Relaxed structures from a DFT study of In on P's site in InP (F-43m)

They can include metastable forms, forms that only their symmetry keeps from distorting, and reference structures, such as a clean host or a free molecule. Many lattices were held, and may come from another functional. Learned potentials proposed many of the starting structures, and made any amorphous part.

A supercell with the defect (109 In and 107 P atoms, charge -2), relaxed in r2SCAN:
216
Lattice="0 0 17.7201 0 17.7203 0 -17.7203 0 0" pbc="T T T"
In -11.822 -0.001 0.001
In -2.951 2.922 0.003
In -14.727 2.993 0.006
In 0 5.897 0.001
In -2.954 8.869 0.002
In -5.945 11.775 0.003
In -0.001 11.84 -0.001
In -14.793 14.767 -0.001
In -8.85 14.766 0.002
In -5.876 17.717 0.003
P -16.186 1.534 1.458
P -10.336 1.476 1.477
P -4.48 1.526 1.501
P -1.476 4.421 1.477
P -13.256 4.464 1.485
P -7.415 4.462 1.47
P -16.244 7.384 1.477
P -10.337 7.384 1.477
P -4.429 7.383 1.477
P -13.26 10.307 1.469
P -7.416 10.305 1.486
P -1.477 10.345 1.476
P -16.194 13.241 1.495
P -4.488 13.232 1.459
P -10.338 13.291 1.477
P -13.3 16.244 1.476
P -7.376 16.244 1.477
In -1.483 16.25 1.471
In -5.944 2.99 2.947
In -14.732 11.779 2.946
In -14.793 0.001 2.953
In -8.85 -0.002 2.954
In -2.984 0.027 2.995
In -0.001 2.927 2.953
In -11.812 2.953 2.956
In -14.768 5.909 2.956
In -8.872 5.919 2.958
In -2.951 5.898 2.952
In -11.803 8.85 2.958
In -5.906 8.857 2.959
In -0.002 8.871 2.953
In -8.864 11.815 2.959
In -2.953 11.838 2.952
In -17.695 14.738 2.983
In -11.824 14.77 2.951
In -5.882 14.768 2.952
P -13.288 1.477 4.429
P -7.39 1.486 4.439
P -16.244 4.432 4.428
P -10.338 4.434 4.435
P -4.438 4.437 4.438
P -13.287 7.383 4.435
P -7.388 7.384 4.437
P -1.477 7.384 4.429
P -16.236 10.332 4.438
P -10.337 10.333 4.436
P -4.429 10.335 4.429
P -13.285 13.283 4.437
P -7.385 13.291 4.429
P -10.338 16.243 4.429
P -1.497 1.534 4.487
P -1.461 13.239 4.481
P -16.194 16.225 4.48
P -4.488 16.262 4.488
In -11.813 0.004 5.905
In -0.001 0.001 5.881
In -14.771 2.95 5.904
In -8.862 2.957 5.909
In -2.949 2.993 5.947
In -17.717 5.908 5.904
In -11.815 5.906 5.91
In -5.908 5.908 5.908
In -14.764 8.859 5.907
In -8.859 8.862 5.909
In -2.959 8.857 5.905
In -11.812 11.812 5.908
In -5.905 11.816 5.905
In -0.006 11.78 5.94
In -14.732 14.775 5.942
In -8.864 14.762 5.905
In -2.953 14.769 5.882
In -5.945 17.717 5.945
P -16.244 1.476 7.386
P -10.338 1.482 7.387
P -4.439 1.485 7.391
P -13.291 4.43 7.382
P -7.385 4.433 7.387
P -1.469 4.464 7.417
P -16.239 7.383 7.386
P -10.337 7.384 7.385
P -4.437 7.384 7.387
P -13.288 10.335 7.385
P -7.384 10.337 7.383
P -1.485 10.307 7.413
P -16.236 13.283 7.389
P -10.337 13.284 7.387
P -4.429 13.291 7.385
P -7.416 16.235 7.416
P -1.477 16.244 7.375
P -13.26 16.252 7.414
In -0.002 14.767 8.85
In -14.766 0.005 8.861
In -8.871 0.005 8.872
In -2.954 -0.002 8.851
In -17.716 2.955 8.862
In -11.816 2.958 8.86
In -5.908 2.956 8.864
In -14.763 5.905 8.859
In -8.861 5.906 8.861
In -2.96 5.919 8.872
In -17.716 8.85 8.87
In -11.815 8.86 8.86
In -5.91 8.862 8.858
In -14.764 11.813 8.861
In -8.859 11.812 8.858
In -2.959 11.815 8.863
In -11.803 14.762 8.87
In -5.906 14.762 8.864
P -13.286 1.483 10.336
P -7.385 1.481 10.34
P -1.476 1.475 10.337
P -16.237 4.434 10.336
P -10.337 4.432 10.338
P -4.434 4.432 10.34
P -13.288 7.383 10.337
P -7.385 7.383 10.337
P -1.476 7.384 10.336
P -16.239 10.334 10.337
P -10.337 10.335 10.337
P -4.437 10.333 10.336
P -13.287 13.285 10.338
P -7.388 13.284 10.336
P -1.477 13.291 10.337
P -16.244 16.243 10.336
P -10.337 16.243 10.336
P -4.429 16.243 10.337
In -11.8 0.007 11.8
In -5.903 0.003 11.816
In 0 -0.001 11.824
In -14.765 2.956 11.81
In -8.859 2.957 11.817
In -2.956 2.951 11.814
In -17.715 5.919 11.801
In -11.813 5.907 11.813
In -5.909 5.905 11.815
In -2.96 8.848 11.801
In -14.763 8.861 11.815
In -8.861 8.859 11.815
In -17.717 11.816 11.813
In -11.815 11.811 11.814
In -5.908 11.812 11.811
In -14.768 14.764 11.812
In -8.872 14.762 11.801
In -2.951 14.769 11.822
P -16.235 1.486 13.283
P -10.334 1.482 13.288
P -4.426 1.474 13.293
P -13.287 4.433 13.288
P -7.38 4.428 13.292
P -1.483 4.461 13.259
P -16.237 7.384 13.286
P -10.336 7.382 13.289
P -4.434 7.38 13.288
P -13.291 10.339 13.291
P -7.385 10.334 13.287
P -1.469 10.303 13.256
P -16.244 13.292 13.288
P -10.338 13.285 13.286
P -4.438 13.283 13.283
P -13.256 16.235 13.256
P -1.476 16.243 13.299
P -7.414 16.25 13.259
In -0.008 2.988 14.733
In -2.949 11.773 14.727
In -5.943 14.773 14.731
In -14.727 17.714 14.727
In -8.859 0.004 14.768
In -5.903 2.948 14.772
In -11.809 2.956 14.764
In -14.765 5.91 14.764
In -8.859 5.903 14.763
In -2.956 5.906 14.769
In -17.716 8.858 14.766
In -11.816 8.861 14.762
In -5.908 8.857 14.763
In -14.77 11.816 14.77
In -8.862 11.812 14.763
In -11.812 14.764 14.767
In -0.001 14.767 14.793
In -2.951 17.717 14.798
P -13.282 1.485 16.235
P -7.382 1.473 16.247
P -1.454 1.525 16.195
P -16.235 4.437 16.234
P -10.334 4.433 16.238
P -4.426 4.427 16.246
P -13.286 7.384 16.237
P -7.385 7.38 16.239
P -1.476 7.383 16.245
P -16.244 10.335 16.244
P -10.338 10.333 16.238
P -4.439 10.329 16.235
P -1.497 13.233 16.186
P -13.288 13.292 16.244
P -7.39 13.281 16.235
P -10.336 16.243 16.244
P -4.48 16.219 16.194
P -16.187 16.262 16.186
In -17.678 0.029 17.691
In -8.859 2.953 17.716
In -11.8 5.92 17.713
In -5.903 5.904 17.718
In -8.871 8.848 17.715
In -14.766 8.859 17.715
In -11.813 11.815 17.716
In -2.983 14.725 17.693
